Within r2SCAN, an In atom (bonded to 6 O; 3.39 Å from the defect) at an O vacancy holding one H (charge -1; as H on metal; the missing O was bonded to 3 In; nearest metals In at 2.0 Å, In at 2.2 Å, In at 2.3 Å, Ga at 3.2 Å and Zn at 3.6 Å) in low-density amorphous structure of InGaZnO4 at 4.75 grams per cubic centimetre (remark: not checked against measurements; a learned potential made the glass; it may ionize in a larger cell; metals trap two of the electrons, and in HSE06 such forms are almost never as stable as charge +1; without the cell's charged background, about 0.2 eV higher per unit of positive charge; with the core hole its sign may differ) is found to have an initial-state In 1s binding-energy shift (relative to its element's mean in the defect-free film) of -0.14 eV and an initial-state In 1s binding-energy shift (relative to the same atom without the defect) of 0.14 eV.